Computed values

| formula | symmetry | method | remark | excess enthalpy over a mechanical mixture of P42/mmc CuO and P42/mmc NiO [meV/atom] |
|---|---|---|---|---|
| Cu$_3$NiO$_4$ | No. 69 | LDA | doubtful: it includes the strain energy of another functional's geometry | 3.385 |